Calculations on Ba2AlGe3 in Pmm2 with r2SCAN yield a permittivity at 633 nm (ε1) of 6.9 and a permittivity at 633 nm (ε2) of 9.8. Calculations on Ti4Ni2O in Fd-3m, No. 227 with r2SCAN yield a hydrostatic bulk modulus of 171 GPa.